MoBr3 [R-3] by DFT (r2SCAN) => max. atomic moment 2.15 μ_B, saturation magnetization 0.00 T, energy of the lowest non-ferromagnetic order relative to the ferromagnetic state -25.3 meV per magnetic atom
NiSeS [P213] by DFT (r2SCAN) => max. atomic moment 1.27 μ_B, saturation magnetization 0.00 T, energy of the lowest non-ferromagnetic order relative to the ferromagnetic state -109 meV per magnetic atom
Cr2Ni3F12 [#148] by DFT-PBE => max. atomic moment 2.22 μ_B, saturation magnetization 0.00 T, energy of the lowest non-ferromagnetic order relative to the ferromagnetic state -38 meV per magnetic atom
AuNi4Lu [#216] by DFT (r2SCAN) => max. atomic moment 0.39 μ_B, saturation magnetization 0.19 T, magnitude of the spin polarization at the Fermi level 66 %, energy of the lowest non-ferromagnetic order relative to the ferromagnetic state 6 meV per magnetic atom
gamma-manganese(III) oxyhydroxide by DFT (r2SCAN) => max. atomic moment 3.21 μ_B, saturation magnetization 0.00 T, energy of the lowest non-ferromagnetic order relative to the ferromagnetic state -69 meV per magnetic atom
Ni3Ca [#166] by DFT (r2SCAN) => max. atomic moment 0.51 μ_B, saturation magnetization 0.22 T, magnitude of the spin polarization at the Fermi level 53 %
FeNa2S2 [#72] by DFT-PBE => max. atomic moment 3.12 μ_B, saturation magnetization 0.00 T, energy of the lowest non-ferromagnetic order relative to the ferromagnetic state -14 meV per magnetic atom
Ni2Li2TeO6 [#8] by r²SCAN+U => max. atomic moment 1.68 μ_B, saturation magnetization 0.00 T, energy of the lowest non-ferromagnetic order relative to the ferromagnetic state -4 meV per magnetic atom
TmCoAl [Cmcm] by DFT (r2SCAN) (remark: 4f moments left out) => max. atomic moment 1.53 μ_B, saturation magnetization 0.00 T, magnitude of the spin polarization at the Fermi level 0.0 %
V2Ca3Na2F12 [#12] by r²SCAN+U => max. atomic moment 2.21 μ_B, saturation magnetization 0.00 T, energy of the lowest non-ferromagnetic order relative to the ferromagnetic state -73.5 meV per magnetic atom
NiBaN [#62] by DFT (r2SCAN) => max. atomic moment 0.49 μ_B, saturation magnetization 0.00 T, magnitude of the spin polarization at the Fermi level 0.0 %, energy of the lowest non-ferromagnetic order relative to the ferromagnetic state -23 meV per magnetic atom
Ru2BaO6 [#162] by r²SCAN+rVV10 => max. atomic moment 1.38 μ_B, saturation magnetization 0.00 T
NiReO4 [Cmmm] by r²SCAN+U => max. atomic moment 1.65 μ_B, saturation magnetization 0.00 T, energy of the lowest non-ferromagnetic order relative to the ferromagnetic state -19 meV per magnetic atom
GdBO2F2 [#63] by DFT-PBE => max. atomic moment 6.80 μ_B, saturation magnetization 0.00 T, energy of the lowest non-ferromagnetic order relative to the ferromagnetic state -3 meV per magnetic atom
YFe2H5 [P4/nmm] by DFT (r2SCAN) => max. atomic moment 2.72 μ_B, saturation magnetization 0.72 T, magnitude of the spin polarization at the Fermi level 44 %, energy of the lowest non-ferromagnetic order relative to the ferromagnetic state 8 meV per magnetic atom
NbCuLiO4 [#15] by r²SCAN+D4 => max. atomic moment 0.66 μ_B, saturation magnetization 0.00 T, energy of the lowest non-ferromagnetic order relative to the ferromagnetic state -4 meV per magnetic atom